Simulation summary

formula	case	method	remark	result
vacuum-separated ZrO2 (011) slab containing 8 cation planes and constructed from the non-centrosymmetric orthorhombic structure (space group Pca2_1)	polar axis c, with 3 NH3 taken up on each face per 38 Å² cell	r2SCAN+rVV10	not checked against measurements; includes the effect of the field from its faces' net charge; it may have no barrier to the lower form; rough, as the bare film leaves this phase; only metastable	E_ads per NH3 on the clean slab (negative if exothermic) -0.804 eV
cubic HfO2 (111) slab model (space group P-43m, 5 cation layers, no substrate)	with 4 H2O taken up on each face per 44 Å² cell	r2SCAN+rVV10	this method missed its lab check; the film left that phase as it relaxed, and what it became depends on the search; the bare film was held to its symmetry	E_ads per H2O on the clean slab (negative if exothermic) -1.284 eV